Simulation summary

Formula & Theory & Remark & Maximum Ru-H bond length within the adsorbate [Å] \\
\hline
RuH$_2$(PF$_3$)$_3$ adsorbate on the Al/Ru-terminated RuAl(110) facet & rev-vdW-DF2 & some starts fell apart, so it may be short-lived & 1.91 \\